DFT results

Q: What does PET-OMat-S (machine-learned potential) give for AlGa3PSb3 (Cm, #8)?
A: The bulk modulus B is 51 GPa.

Q: What does GFN1-xTB (tight binding) give for SnCSi6 (Pmm2, #25)?
A: The bulk modulus B is 93 GPa.

Task: estimate the HISS result for ordered Ga0.8Al0.2Sb (I-4, #82).
Answer: bulk modulus B 59 GPa

Q: What does rigid-ion Morse (force field) give for ordered Sr0.8Ca0.2O (I4/m, #87)?
A: The bulk modulus B is 82 GPa.

Q: What does PET-OMAD-S (machine-learned potential) give for SbTeSe (C2/m, #12)?
A: The bulk modulus B is 30 GPa.

Q: What does PET-OMAD-S (machine-learned potential) give for SnMg2GeO6 (R3, #146)?
A: The bulk modulus B is 158 GPa.

Q: What does PET-MAD-S 1.6 (machine-learned potential) give for ordered InAs0.8Sb0.2 (R3m, #160)?
A: The bulk modulus B is 52 GPa.

Task: estimate the DFT-PBEsol result for SnNi2Rh (P4/mmm, #123).
Answer: bulk modulus B 201 GPa

Task: estimate the PET-OMAD-S (machine-learned potential) result for KTaO3 (Pm-3m) (started as Pm-3m).
Answer: bulk modulus B 193 GPa
Experimentally, it has a bulk modulus of 235 GPa (cubic perovskite, adiabatic).

Task: estimate the PET-OMat-S (machine-learned potential) result for AlCoMn (P4/nmm, #129).
Answer: bulk modulus B 175 GPa

Task: estimate the MACE-MPA-0 (machine-learned potential) result for Nb4CN3 (Fmm2).
Answer: bulk modulus B 360 GPa

Q: What does PET-OMAD-S (machine-learned potential) give for Al2BP3 (I-4m2, #119)?
A: The bulk modulus B is 101 GPa.

Q: What does DFT-PBEsol give for TiVC2 (P-6m2)?
A: The bulk modulus B is 232 GPa.

Q: What does DFT-PBEsol give for La2Zn2GeSn (P-6m2, #187)?
A: The bulk modulus B is 73 GPa.

Task: estimate the DFT-PBEsol result for Ca4AsSeSCl (I-4m2, #119).
Answer: bulk modulus B 48 GPa

Q: What does HISS+SOC give for Ba2BO3Cl (P-3m1, #164)?
A: The bulk modulus B is 54 GPa.